1. monoclinic ZrO2 in P21/c, La–Ti defect pair (La_Zr–Ti_Zr), charge 0, spin 1/2, about C1 symmetry, nucleus: Zr with 7 O at 2.02 to 2.36 Å, 2.18 Å from the atom with the most spin: r2SCAN on HSE06 geometries (remark: a lower, rearranged state exists; the isotropic part is numerically unsure by about 3 MHz; the isotropic part lacks core polarization; in a test radical the isotropic part was over 25% off the all-electron value) isotropic ⁹¹Zr hyperfine coupling a 11.1 MHz
2. Ta5N6 in P63/mcm, Si in an interstitial position: optB86b-vdW on r2SCAN geometries (remark: not checked against measurements) solution energy (against bulk Si) 2.60 eV
3. F-43m BP with [C_B] = 2.7×10²¹ cm⁻³ (6.25% of B sites), periodic neutral impurities, r2SCAN lattice of the undoped host, spin-orbit coupling neglected: HSE06 on r2SCAN geometries (remark: this method missed its lab check) theoretical change in the band gap on doping (between the host-like band edges) -0.127 eV
4. β-Ga2O3 (C2/m) with Bi on 4.17% of the Ga sites (1.6×10²¹ cm⁻³), periodic array of neutral dopants, site beside 6 O, at the undoped r2SCAN lattice, second-lowest competing form, moved to the site beside 4 O, site symmetry m: r2SCAN meta-GGA (remark: not checked against measurements) energy relative to the preferred form with site symmetry m 0.54 eV, mean nearest-neighbor distance of Bi 2.129 Å, shortest nearest-neighbor distance of Bi 2.104 Å, longest nearest-neighbor distance of Bi 2.178 Å, displacement of Bi from the lattice site 0.06 Å
5. interstitial H in amorphous In-Sn-O with an In/Sn atomic ratio of 5/1, q = +1, hydroxyl with O–Sn = 2.00 Å and O–In = 2.26 Å, next O at 1.89 Å from H: r2SCAN meta-GGA (remark: a learned potential made the glass; this method's wavenumbers just missed their lab check) harmonic O-H stretch wavenumber 3369 cm-1, O-H bond length 0.985 Å, Bader charge of H 0.63 e
6. polar-face SiO2/4H-SiC structure with one Si atom near the interface replaced by C, 1.3 Å into the amorphous SiO2 from interface 2, the C face, (000-1), of 4H-SiC against SiO2, at a site bonded to 4 O, Fermi level at the VBM of 4H-SiC, against graphite and Si: HSE06 hybrid DFT (remark: one site in one model; involves a charge that breaks a bond of the interface's own; not checked against measurements) formation energy (charge -1) 8.94 eV
7. fivefold-coordinated site on ScF3(100), ligand transfer F* + HCl → Cl* + HF, which hands Cl to a top Sc atom (originally bonded to 5 F), A = 1.62 nm² per surface cell: HSE06-D3(BJ)//r2SCAN+rVV10 (remark: not checked against measurements) energy of the most strongly bound state found (relative to the separated reactants) -1.21 eV, reaction energy (from the most strongly bound state found to the separated products) 1.25 eV
8. Cu(H2O)4+ + C10H8N2 = Cu(C10H8N2)(H2O)2+ + 2 H2O (in water), ligand, in any protonation state: 2,2′-bipyridine: PBE0-D3(BJ)/SMD//B3LYP-D4 with no outer waters (remark: the same calculation in ωB97M-V/SMD missed its lab check; the method's mean absolute error on like measurements is 10.0 log units) log10 of the binding constant at 25 °C 12.3
9. H loss from adsorbed SiH3N(CH3)2 to give SiH2N(CH3)2* and H* on the Co/Si termination of CoSi(100) after preadsorption of 3.4 CH2CHCH2/nm², lateral cell area: 1.17 nm²: r2SCAN+rVV10//rev-vdW-DF2 (remark: the same calculation in rev-vdW-DF2 missed its lab check on clean surfaces' barriers; an adsorbed state may be short-lived; it may split as it lands; the barrier may be too high, as the path starts above the reactants' lowest state; the layer rearranges into a higher form than its reference, and a lower one may exist; the slab's lower magnetic state isn't used) activation barrier from the adsorbed reactant 0.36 eV
10. amorphous InGaZnO4, In atom (bonded to 6 O; 3.96 Å from the defect) at an O vacancy with one H 4.0 Å away (charge -1; as H on metal; the missing O was bonded to 1 In, 1 Ga and 1 Zn; the metals nearest to the vacant site are Ga at 1.4 Å, In at 1.7 Å, Zn at 2.2 Å, Zn at 3.3 Å and In at 3.5 Å): r2SCAN meta-GGA (remark: not checked against measurements; a learned potential made the glass; metals trap two of the electrons, and in HSE06 such forms are almost never as stable as charge +1; without the cell's charged background, about 0.2 eV higher per unit of positive charge; with the core hole its sign may differ) initial-state In 1s binding-energy shift (relative to its element's mean in the defect-free film) -0.11 eV, initial-state In 1s binding-energy shift (relative to the same atom without the defect) -0.01 eV
11. low-cristobalite SiO2(101) carrying 4.9 single (Q³) SiOH groups per 100 Å², reaction O-GaEt2* + NH2 → O-GaEt(CH2CH2)* + NH3 (hydrogen abstraction by a radical; following O-H* + GaEt3 → O-GaEt2* + C2H6; the grafted Ga is bonded to one O and one OH of the surface), lateral cell size 1.63 nm²: r2SCAN+rVV10 (remark: not checked against measurements; no other adsorption site was searched) adsorption energy before reaction (negative if bound) -0.56 eV
12. the gas-phase dissociative ionization e⁻ + SbCl3(OMe2) → SbCl2(OMe2) + Cl⁺ + 2 e⁻: ωB97M-V//ωB97X-D3(BJ) (remark: not checked against measurements) thermochemical threshold energy at 0 K 16.40 eV
13. hydroxylated hexagonal La2O3(0001) surface at a coverage of 10.0 OH nm⁻², surface O atom (bonded to 2 H and 2 La; donating 2 H bonds to O; 0.3 Å above the adsorbate-free surface's top heavy atom) beside intact adsorbed hexafluoroacetylacetone (enol), coverage = 0.83/nm2: r2SCAN on r2SCAN+rVV10 geometries (remark: one of several forms of this termination; the surface is metastable, as it has a lower form; a bond of the surface opens) Bader charge of O (ground state) -1.36 e
14. β-PbF2(111), reaction Pb(PMe3)* + 2 F* → Pb vacancy + PbF2(PMe3)(g) at a top Pb atom (originally bonded to 7 F), 1.35 nm² cell: ωB97M-V//r2SCAN+rVV10 (remark: not checked against measurements; the vacancy's form may be peculiar to r2SCAN+rVV10) desorption energy of the etch product 2.60 eV
15. W in Im-3m, ordered alloy with Ga substituting for 1 of 16 W atoms, neutral W15Ga supercell, space group Pm-3m: RPBE mean lattice constant a (of the host's cell) 3.191 Å
16. an O vacancy with added N near the interface of amorphous HfO2 on amorphous In2O3, 1.3 Å into the amorphous In2O3 from interface 1: HSE06 hybrid DFT (remark: one site in one model; a nearby site is lower; a lower state of another sort isn't counted; a lower structure may be missing; the passivant doesn't stay bonded at the defect; includes a wider rearrangement of the stack; an unsure charge correction; not checked against measurements) passivation reaction energy (negative if exothermic) exchanging atoms with N2 molecules (Fermi level at mid-gap of amorphous In2O3) -0.93 eV, passivation reaction energy (negative if exothermic) from NH3, releasing 3/2 H2 (Fermi level at mid-gap of amorphous In2O3) 0.18 eV
17. Zn_Si defect near the interface between amorphous SiO2 and the amorphous InGaZnO4 beneath it, within a-SiO2, 2.3 Å beyond interface 1, first shell of 4 O: TASK (remark: one site in one model; includes a wider rearrangement of the stack; involves a charge at which the stack's own anions bond to each other; not converged with the cell's size; the same calculation in HSE06 missed its lab check) transition level above valence band of amorphous InGaZnO4 (+2/+1) 0.28 eV, transition level above valence band of amorphous InGaZnO4 (+1/0) 0.64 eV, transition level above valence band of amorphous InGaZnO4 (0/-1) 1.34 eV
18. monolayer In2SeTe2 in the α-In2Se3 structure with atomic sequence Se–In–Te–In–Te from bottom to top, reaction coordinate s = path length over all atoms, coherent switching at fixed lattice starting with the fourfold metal below and sixfold above, polar form: fourfold metal below: r2SCAN+rVV10 (remark: not checked against measurements; rough, as the gap is nearly or fully closed) energy relative to the start at s = 2.87 Å 14.4 meV per 5-atom cell, energy relative to the start at s = 3.31 Å 31.0 meV per 5-atom cell, energy relative to the start at s = 3.75 Å 40.4 meV per 5-atom cell, energy relative to the start at s = 4.04 Å 39.5 meV per 5-atom cell, energy relative to the start at s = 4.45 Å 30.0 meV per 5-atom cell, energy relative to the start at s = 4.86 Å 18.6 meV per 5-atom cell
19. rutile SnO2, In–In defect pair (In_Sn–In_Sn), charge -1, spin 1/2, about Cs symmetry, nucleus: Sn with 6 O at 2.03 to 2.07 Å, 4.68 Å from the atom with the most spin: HSE06 hybrid DFT (remark: the isotropic part lacks core polarization) principal ¹¹⁹Sn hyperfine value (smallest in size) 15.7 MHz, principal ¹¹⁹Sn hyperfine value (middle in size) 15.7 MHz, principal ¹¹⁹Sn hyperfine value (largest in size) 17.0 MHz
20. ScAl3 in Pm-3m, L1_2 phase, under uniaxial tensile stress along [211]: r2SCAN meta-GGA (remark: not checked against measurements; in r2SCAN an instability sets in before the peak) engineering tensile strain at the peak stress 22.5 %
21. ordered Hf0.5Zr0.5O2 in Pc, C–H defect pair (C_O–H_i), on the O sublattice with 2 Hf and 1 Zr neighbours, average bond length 2.11 Å, total magnetization 1 μB for q = +2 and 0 μB for q = +1, in a metastable structure at q = +1: r2SCAN meta-GGA (remark: it has rearranged away from the named sites; one charge is never the lowest (negative U); such energies were too low in their lab check) vertical emission energy if radiative (electron capture at charge +2) 1.80 eV, vertical photoionization energy (electron release from charge +1) 3.86 eV
22. gas-phase conversion of Ta(CH3O)(CH3)2Cl2 to Ta(CH3O)2(CH3)Cl2 via protonolysis by CH3OH with release of CH4: PW6B95-D3(BJ)//ωB97X-D3(BJ) (remark: the same calculation in ωB97M-V missed its lab check on activation energies) activation enthalpy at 298 K (from separated reactants, singlet path) 16.9 kJ/mol
23. the reaction Ru(cymene)(chd)* → Ru(chd)* + cymene* on Ru(0001) precovered with 5.0 H per nm², 1.59 nm² cell, chd: 1,3-cyclohexadiene, cymene: p-cymene: RPBE//rev-vdW-DF2 (remark: the search may have missed a lower arrangement of the layer; DFT didn't follow the whole path; the reactant is unbound in this method, so this means little) activation barrier from the adsorbed reactant 1.02 eV
24. ZnTe in F-43m, Cd on Zn's site at the perfect screw dislocation, Burgers vector 1/2⟨110⟩, line along ⟨110⟩, lowest core structure found, one defect per 17.3 Å of line: HSE06 on r2SCAN geometries (remark: not checked against measurements) most stable charge state (at the core, Fermi level at mid-gap) 0.00 e, most stable charge state (in the bulk, Fermi level at mid-gap) 0.00 e, transition level above the bulk valence band (+2/0, at the core) 0.25 eV